We ran RPBE on hexagonal Co (No. 194) (shear plane (11-22), shear direction [11-2-3], remaining stresses zero) and found that its shear force per unit deformed area at 14% shear strain is 5.96 GPa.

When an ordered alloy with Se on 1 of 16 Si sites in Si (No. 227) (cell formula Si15Se, SG R3m, charge 0, shear plane (111), shear direction [11-2], other σij = 0) is calculated with GGA-PBEsol (remark: the cell distorts with no load, and only one orientation of that was followed; a metastable form, as the cell has a lower one with no load), the shear force per unit deformed area at 7% shear strain is 2.20 GPa and the shear force per unit deformed area at 8.8% shear strain is 2.62 GPa.